Simulation summary

With HSE06 on r2SCAN geometries, we obtain for rutile GeO2 (P42/mnm) with Ta on 4.17% of the Ge sites (1.5×10²¹ cm⁻³) (periodic array of neutral dopants, at the undoped r2SCAN lattice, no spin-orbit coupling) (remark: not checked against measurements; other states lie between the host-like edges) a calculated gap between occupied and unoccupied bands of the doped supercell at the sampled k-points of 0.435 eV.

Calculations on a Sn-on-Se substitution in alpha-GeSe with DD-RSH-CAM (remark: a charge may not be stable) yield a transition level (2+/4+) above Ev of 0.19 eV and a transition level (2+/4+) below Ec of 1.12 eV.